First-principles data

crystal; space group; case; method; remark; result
Tl3Cu3Ta2S8; C2; Cu vacancy, site 4c at 0.13 0.25 0.68, in the growth that favours it most; r2SCAN+rVV10 with HSE06 band edges; -; "defect formation energy ΔH_D,q (q = 0, E_F = E_V) 1.32 eV; defect formation energy ΔH_D,q (q = -1, E_F = E_V) 1.39 eV"
Tl2HfSe3; P21/m; (001) surface, ending in half a plane of Tl over Se; r2SCAN+rVV10; -; isotropic surface stress f (tensile positive) 0.1 N/m
α-aluminum(III) oxide; -; H interstitial (H_i), in the growth that favours it most; r2SCAN with HSE06 band edges; -; "defect formation energy ΔH_D,q (q = +1, E_F = E_V) -1.54 eV; defect formation energy ΔH_D,q (q = 0, E_F = E_V) 4.38 eV; defect formation energy ΔH_D,q (q = -1, E_F = E_V) 9.48 eV"
2H-tungsten(IV) sulfide; -; complex of Re incorporated on the W sublattice and C incorporated on the S sublattice (Re_W–C_S); DFT-HSE06; the donor level of Re_W is probably too deep; "E_bind for Fermi level at the valence band maximum (positive if bound) 0.20 eV; E_bind for Fermi level in the middle of the gap (positive if bound) 0.73 eV; E_bind for Fermi level at the conduction band minimum (positive if bound) 0.76 eV; E_bind for neutral defects (positive if bound) 1.26 eV"
Mn2Al3; P4_132; dilute Au solute; DFT-r2SCAN; "it replaces Al; with a chemical potential of -0.16 eV for the replaced atom"; solution energy relative to the elemental solute -0.51 eV
Mg2.625Sn0.375N2; Ia-3; random alloy; DFT-r2SCAN; -; "mean nearest-neighbour Mg–N distance 2.17 Å; mean nearest-neighbour Sn–N distance 2.37 Å"
ZrGeO4; I41/a; Al on Zr's site; DD-RSH-CAM; -; "charge-state transition level (3+/-) referenced to the VBM 2.15 eV; charge-state transition level (3+/-) under the CBM 4.82 eV"
thoreaulite (SnTa2O6); -; Sn on the Ta site (Sn_Ta), in the growth that favours it most; r2SCAN with HSE06 band edges; further charges may be stable; E_form (E_F at midgap) 0.38 eV
tin(II) oxide (SnO); Pmn2_1; Gd incorporated on the Sn sublattice (Gd_Sn); r2SCAN+rVV10 with HSE06 band edges; 4f levels left out; "charge-state transition level (+/0) referenced to the VBM 2.04 eV; charge-state transition level (+/0) under the CBM 0.04 eV"
YMo2SbO9; C2/c; N incorporated on the O sublattice (N_O), site 8f at 0.19 0.41 0.92; r2SCAN with HSE06 band edges; -; "number of unpaired electrons per defect of charge +1 0.00; number of unpaired electrons per defect of charge 0 1; number of unpaired electrons per defect of charge -1 0.00"
titanium(IV) oxide (TiO2); -; Si hopping between interstitial positions, anatase, +4 charge state; DFT-HSE06; this method missed its lab check; E_m (3D) 1.81 eV
TiW2AlC2(10-10) surface; P6_3/mmc; 0.5 Al (out of TiAl) termination above W (out of WC), C (out of WC), TiAl0.5 (out of TiAl) and WC; DFT-r2SCAN; -; WF 4.01 eV
Au2ZrAl(100) surface; Fm-3m; ZrAl termination above 2 Au and, on the other side, 2 Au termination above ZrAl; DFT-r2SCAN; -; "average surface formation energy 1.61 J/m²; directionally averaged mean tensile surface stress f 1.9 N/m"
KTlBr4; Pnna; (001) surface, ending in 2 Br over TlBr2; r2SCAN+rVV10; -; surface energy 0.14 J/m²
MgHf2O5(001) surface; Cmcm; a half layer of MgO termination above O; DFT-r2SCAN; -; "E − E_VBM of occupied surface states 0.33 eV; onset of empty surface states below the bulk CB edge 0.47 eV; isotropic surface stress f (tensile positive) 0.3 N/m"
SnTeS4; C2/m; -; DFT-HSE06; -; theoretical single-layer band gap 1.43 eV